{"compound": "In2BiAs", "space_group": "I-42d", "method": "HSE06+D3", "V/N [Å³ per atom]": 31.5}
{"compound": "La₅Au₂As", "space_group": "Pbam", "method": "r2SCAN+rVV10", "theoretical density [g/cc]": 7.94, "energy relative to the most stable decomposition products [meV per atom]": 105, "atomization energy per atom [eV per atom]": 4.79, "N(E_F) [per eV per atom]": 0.99}
{"compound": "BaLaCuS₃", "space_group": "Cmcm", "method": "r²SCAN", "electronic contribution to the dielectric constant from r2SCAN": 5.89}
{"compound": "Cu5Sn2Te7", "space_group": "C2", "system": "element: Sn", "method": "r²SCAN", "¹¹⁹Sn IS range over all sites [mm/s]": 0.00, "¹¹⁹Sn QS [mm/s]": 0.59}